beta-Si₃N₄, (0001) facet, 4.4 Å thick film by LDA (remark: doubtful: it includes the strain energy of another functional's geometry) → surface formation energy 3.24 J/m²; vs lab value: Si3N4 (phase not stated): mean surface energy = 1.8 J/m² (clean powder surface)
Hg4ZnS5 (R3m), (11-20) surface, 6.2 Å film by MACE-MPA-0 (machine-learned potential) → surface formation energy 0.20 J/m²
Ba2Te3 (I41md), (110) surface, 7.0 Å film by WC (remark: doubtful) → surface formation energy 0.50 J/m²
Ta₅Nb (P2/m), (1 0 0) facet, 5.7 Å thick film by r²SCAN (remark: doubtful: it includes the strain energy of another functional's geometry) → surface formation energy 2.88 J/m²
thortveitite-type Mg₂As₂O₇ (C2/m), (1 1 0) facet, 10.4 Å thick film by PBE+D3 (remark: doubtful: it includes the strain energy of another functional's geometry) → surface formation energy 0.72 J/m²
ordered Cd₀.₅Hg₀.₅Te (Pmc2₁), (1 1 0) facet, 8.0 Å thick film by PET-OMat-S (machine-learned potential) → surface formation energy 0.12 J/m²
HfNbO₄ (I4₁/a), (0 0 1) facet, 10.4 Å thick film by r²SCAN → surface formation energy 1.27 J/m²
wurtzite AlN (P63mc), (10-10) surface, 13.6 Å film by r²SCAN → surface formation energy 2.42 J/m²
AlBSb2 (R3m), (11-20) surface, 8.0 Å film by r2SCAN+rVV10 (remark: doubtful: it includes the strain energy of another functional's geometry) → surface formation energy 0.66 J/m²
beta-TaNO (P2₁/c), (0 0 1) facet, 7.6 Å thick film by vdW-DF-cx (remark: doubtful: it includes the strain energy of another functional's geometry) → surface formation energy 2.04 J/m²
cubic SrF₂, (1 1 1) facet, 9.9 Å thick film by r²SCAN → surface formation energy 0.44 J/m²; vs lab value: surface energy = 0.42 J/m² (single crystal, (111) face, cleavage)
Cu₅Zn₂ (R3̄m), (112̄0) facet, 5.3 Å thick film by PBEsol (remark: doubtful: it includes the strain energy of another functional's geometry) → surface formation energy 2.08 J/m²
HfSe₂ (P2₁/c), (0 0 1) facet, 13.2 Å thick film by r²SCAN → surface formation energy 0.66 J/m²
hexagonal Li3Sb (P63/mmc), (0001) surface, 8.3 Å film by MACE-MPA-0+D3(BJ) (machine-learned potential) → surface formation energy 0.66 J/m²
rutile ZnF2 (P42/mnm), (110) surface, 10.0 Å film by PBE (remark: doubtful: it includes the strain energy of another functional's geometry) → surface formation energy 0.39 J/m²
AcN (P63mc), (10-10) surface, 14.7 Å film by PBEsol → surface formation energy 0.76 J/m²